{"formula": "ordered Si0.5Ge0.25Sn0.25", "sg": "P-4m2, #115", "case": "ε_[110] = -1.6%, uniaxial", "xc": "DFT-PBE", "strain energy per atom [meV/atom]": 1.733, "σ_uniaxial (tensile > 0) [GPa]": -1.337}
{"formula": "AgAl", "sg": "Pm", "case": "-1.5% biaxial strain in the (001) plane", "xc": "PET-OMAD-S (machine-learned potential)", "strain energy per atom [meV/atom]": 3.395, "average in-plane stress (tensile positive) [GPa]": -2.398}